Computed values

Rh5Cu2 (Immm, orthorhombic), -1.2% axial strain in the [001] direction / DFT-HSE06 / average volume per atom: 13.1 Å3/atom
Ta2SiSeTe (P3m1, trigonal), -2% axial strain in the [1-100] direction / r2SCAN+D3(BJ) / lattice parameter a: 3.584 Å / lattice constant c: 9.468 Å / density ρ: 9.291 g/cc / mean nearest-neighbor separation: 2.578 Å / minimum distance from Te to its nearest neighbors: 2.817 Å / longest Te–X distance (X = first-shell neighbor): 2.831 Å
RbMnCl3 (rubidium trichloromanganate) (Pm-3m, cubic) / PBEsol+SOC / total magnetic moment per atom: 0.00 μB per atom
Pd2Ag2Sn3 (Amm2, orthorhombic) / PET-OMat-S (machine-learned potential) / average volume per atom: 21.2 Å3/atom
Au4InGaAl2S8 (Amm2, orthorhombic) / WC / calculated band-gap energy: 0.25 eV
C14H8ClNO2 (P2_12_12_1, orthorhombic) / SCAN+rVV10 (remark: doubtful: the cell isn't fully relaxed) / calculated lowest direct bandgap: 1.973 eV
AuRhGeS4 (Imma, orthorhombic) / DFT-PBEsol / ΔH_f: -0.41 eV/atom
NbRu3 (I4/mmm, tetragonal) / optB88-vdW / density of states within about 0.2 eV of the Fermi energy: 1.095 states/eV per atom / ⟨v_F⟩: 4.335 10⁵ m/s